First-principles data

When Ta substituting for Zr in ZrAgIn2 [P4/mmm] (1 in 8) is calculated with SOGGA (remark: doubtful: it includes the strain energy of another functional's geometry), the substitution energy E_sub is 1.8 eV.
We ran SOGGA on Cu substituting for Ag (site 1 of 2) in Ag6InSb [P-6m2] (1 in 18) (remark: doubtful) and found that its substitution energy E_sub is 0.3 eV.
We ran LDA on Br at the Cl position (Br_Cl) in ZrCl₂I₂ [P2/c] (1 in 12) (remark: doubtful: it includes the strain energy of another functional's geometry) and found that its substitution energy E_sub is 0.4 eV.
When Hg at the Ga position (Hg_Ga) (site 1 of 6) in Ga₂TeS [Cm] (1 in 18) is calculated with LDA (remark: doubtful: it includes the strain energy of another functional's geometry), the substitution energy E_sub is 1.4 eV.
When Sb at the As position (Sb_As) in InGaPAs [P222₁] (1 in 8) is calculated with r2SCAN+rVV10, the substitution energy E_sub is 0.7 eV.
When La at the Ca position (La_Ca) in Ca₂CuO₃ [Immm] (1 in 10) is calculated with r2SCAN+SOC (remark: doubtful: it includes the strain energy of another functional's geometry), the substitution energy E_sub is -1.1 eV.
When Ag at the Mg position (Ag_Mg) in MgBeSn₂As₄ [I4̄] (1 in 4) is calculated with HSE06 (remark: doubtful: it includes the strain energy of another functional's geometry), the substitution energy E_sub is 2.1 eV.
When Te at the Bi position (Te_Bi) (site 2 of 2) in SrPdBi₂O₆ [R3] (1 in 8) is calculated with PET-OMat-S+D3(BJ) (machine-learned potential), the substitution energy E_sub is 1.0 eV.
We ran optB88-vdW on Ag at the In position (Ag_In) in wurtzite InAs [P6₃mc] (1 in 18) (remark: doubtful: it includes the strain energy of another functional's geometry) and found that its substitution energy E_sub is 1.8 eV.
When Ga at the Pb position (Ga_Pb) in scrutinyite (PbO₂) (1 in 8) is calculated with AM05 (remark: doubtful: it includes the strain energy of another functional's geometry), the substitution energy E_sub is -0.1 eV.
We ran r2SCAN on Pd at the Ag position (Pd_Ag) (next to 10 Ag and 2 As) in Ag₈As [I4/mmm] (1 in 24) and found that its substitution energy E_sub is -0.4 eV.
We ran HSE06 on O substituting for N in Al4NPAs2 [Pmm2] (1 in 4) (remark: doubtful: it includes the strain energy of another functional's geometry) and found that its substitution energy E_sub is -2.4 eV.
We ran HSE06 on In at the Ag position (In_Ag) (4-fold site) in Sr₂Ag₃ZnAl₄ [C222] (1 in 9) and found that its substitution energy E_sub is -0.3 eV.
We ran r2SCAN on As at the O position (As_O) in ZnAlNO [Pmc2₁] (1 in 8) and found that its substitution energy E_sub is 7.5 eV.
When Ge substituting for Sb in In4PAsSb2 [P-4m2] (1 in 8) is calculated with MACE-MPA-0 (machine-learned potential), the substitution energy E_sub is 0.4 eV.
We ran r2SCAN on Nb at the Mo position (Nb_Mo) (site 2 of 2) in V₅Mo₃ [P4/mmm] (1 in 12) and found that its substitution energy E_sub is 0.5 eV.
When Pb at the Mg position (Pb_Mg) (13-fold site) in Mg₂Ga [P6̄2m] (1 in 18) is calculated with HSE06, the substitution energy E_sub is 0.6 eV.
We ran r2SCAN on Be at the Ni position (Be_Ni) in L12 Ni₃Si (1 in 24) and found that its substitution energy E_sub is -0.2 eV.
When In at the Zn position (In_Zn) in ZnAl₃ [C2/m] (1 in 9) is calculated with r2SCAN, the substitution energy E_sub is 0.5 eV.
We ran HSE06 on Na at the Ag position (Na_Ag) in AgGeTaO₅ [C2/c] (1 in 4) (remark: doubtful: it includes the strain energy of another functional's geometry) and found that its substitution energy E_sub is -3.3 eV.
When Zn at the Al position (Zn_Al) in TiTaAl₂ [P4/mmm] (1 in 16) is calculated with SevenNet-0 (machine-learned potential), the substitution energy E_sub is 0.4 eV.
When Cl at the Ga position (Cl_Ga) in hexagonal GaTe (1 in 16) is calculated with HSE06+D3(BJ), the substitution energy E_sub is 1.3 eV.
We ran MACE-MPA-0 (machine-learned potential) on Ge substituting for N (next to 3 Zr) in Zr3Si3N8 [R3] (1 in 16) and found that its substitution energy E_sub is 4.7 eV.
We ran r2SCAN on In at the Al position (In_Al) (site 2 of 3) in Ti₂Cu₃Al₃ [Pmmm] (1 in 12) and found that its substitution energy E_sub is 0.6 eV.